SrSnBi2 (space group I-42d) (temperature: 300, bands: hse06, doping: 20) was studied in Boltzmann transport with scattering in proportion to the density of states (r2SCAN's bands fitted to HSE06's, with spin-orbit coupling), where its S (n-type, 10²⁰ cm⁻³, 300 K, τ ∝ 1/DOS) equals 38 uV/K and its thermopower at p = 10²⁰ cm⁻³ and T = 300 K with a scattering rate proportional to the density of states equals 38 uV/K.
Within Boltzmann transport with scattering in proportion to the density of states (r2SCAN's bands fitted to HSE06's, with spin-orbit coupling), HfMoTe₂SeS (space group #164) (temperature: 300, bands: hse06, doping: 20) is found to have a S (n-type, 10²⁰ cm⁻³, 300 K, τ ∝ 1/DOS) of -125 uV/K and a thermopower at p = 10²⁰ cm⁻³ and T = 300 K with a scattering rate proportional to the density of states of 124 uV/K.